DFT results

* BaIr$_5$B$_3$ in Fmmm: r²SCAN volume per atom 15.5 A^3/atom
* Cs₂RbK₆P₃ in P3̄m1: LAK mass per unit volume 2.51 g cm⁻³, energy relative to competing phases 1 meV per atom
* NdTiTe$_3$ in Pnma: r2SCAN+rVV10 ΔE$_f$ -1.27 eV atom⁻¹
* MgMoO in Cm: r²SCAN volume per atom 11.5 A^3/atom
* Cu$_3$HgMnSbO$_6$ in C2: r2SCAN+U volume per atom 13.7 A^3/atom
* Li3GaP2 in Cmce: DD-RSH-CAM with spin-orbit coupling theoretical smallest vertical gap relative to the band gap E$_g$, both from DD-RSH-CAM 0.00 eV
* LiTiFeGa in F$\bar{4}$3m: r²SCAN ΔE$_f$ -0.19 eV atom⁻¹
* ordered Ba$_{0.5}$Ca$_{0.5}$Sn$_2$ in P$\bar{3}$m1: r2SCAN with spin-orbit coupling r²SCAN bandgap E$_g$ with SOC 0.00 eV